DFT results

PBE gives GaAl3B2As6 (Cm) (-0.5% biaxial strain in the (001) plane) an average electron effective mass of 0.22 m_e.